- subsurface interstitial N under the Si-terminated C54-TiSi2(111) surface, axes a < b < c, 1.5 N atoms/nm², most stable site 2.15 to 4.3 Å deep: rev-vdW-DF2 (remark: the clean surface is partly reconstructed) largest displacement of a host atom 0.38 Å, strain energy of the host lattice 0.75 eV
- interstitial nitrogen impurity just beneath the (0001) face of ruthenium, 1.7 × 10¹⁴ N atoms/cm², most stable position in the 2.15–4.3 Å depth range: rev-vdW-DF2 largest displacement of a host atom 0.14 Å, strain energy of the host lattice 0.91 eV